Computed values

Crystal  System  Theory  Remark  Result
clean (001) face of TiSi2 in the C54 structure  surface Ti atom (bonded to 6 Si, and to 2 F of the adsorbate; level with the adsorbate-free surface's top heavy atom) beside intact adsorbed MoF6, adsorbate coverage of 0.64 per nm²  r2SCAN ΔSCF on r2SCAN+rVV10 geometries  its lab check passed, but had no case like this; the thin slab distorts; the surface is metastable, as it has a lower form; partly dissociated, with a bond stretched by over 18%; at best metastable, as a reacted form is lower; a bond of the surface opens  Ti 2p3/2 BE shift from the substrate signal 0.99 eV; initial-state Ti 2p3/2 chemical shift referenced to the substrate signal 1.37 eV; Ti 2p3/2 final-state shift vs. the substrate line -0.38 eV
clean (100) surface of TiN  surface Ti atom (bonded to 5 N, and to N of the adsorbate; level with the adsorbate-free surface's top heavy atom; one of 2 alike) beside the adsorbed product of the step SiMe2(NMe2)2 → SiMe2(NMe2)* + NMe2*, adsorbate coverage of 0.86 per nm²  PBEsol ΔSCF on r2SCAN+rVV10 geometries  its lab check passed, but had no case like this; the product may have lower forms  Ti 2p3/2 BE shift from the substrate signal 0.20 eV